V₄W₂MnFe (space group Pmm2, #25) by r²SCAN (remark: doubtful: the cells may be in different spin or electronic states, so their differences needn't come from the stated change) → DOS within ~0.4 eV of EF 0.663 states/eV per atom
PbSeS (space group P4/mbm, #127), 1/1 superlattice by r²SCAN → D_calc 6.893 g cm⁻³, nearest-neighbor distance averaged over all atoms 2.529 Å, unit-cell parameter a 6.323 Å, lattice parameter c 7.670 Å, avg. NN distance (Se) 2.374 Å, avg. NN distance (S) 2.083 Å
LaYZn₂As₂O₂ (space group P2₁/m, #11), 2/2 superlattice by r²SCAN → strong-absorption onset (α = 10 μm⁻¹) 2.537 eV, reflectivity R(λ = 589 nm) 32.08 %, refractive index at 589 nm 3.612, optical extinction coefficient at a wavelength of 589 nm 0.026, refractive index at 193 nm 1.455, optical extinction coefficient at a wavelength of 193 nm 1.886
LaAg₂AlPb (space group I4mm, #107), 1/1 superlattice by PBEsol+D3(BJ) → calculated band gap 0.00 eV
Mg₄Ta₂Pd₃Pt₃ (space group P4/mmm, #123), 1/1 superlattice by PET-MAD-S 1.6 (machine-learned potential) → single-crystal elastic constant C44 78.33 GPa, polycrystalline Poisson's ratio ν (Hill average) 0.311, longitudinal sound speed in the polycrystalline material 4.040 km/s, polycrystalline transverse sound velocity 2.115 km/s, elastic Debye temperature θD 280.5 K
Ti₂SnC MAX phase by GGA-PBEsol → DOS within ~0.4 eV of EF 0.482 states/eV per atom
YLuGe2 (space group Pmma), 1 + 1 superlattice by N12 → calculated band gap 0.00 eV
Ca2VO3 (space group P-3m1) by r²SCAN (remark: not the ground state) → volume per atom 12.3 Å^3/atom